{"formula": "Fe2CoNi5", "sg": "Cmmm", "xc": "optB88-vdW", "remark": "doubtful: it includes the strain energy of another functional's geometry", "energy of mixing from Co3Ni5 and Fe3Ni5 in the Cmmm structure [meV/atom]": -34.52}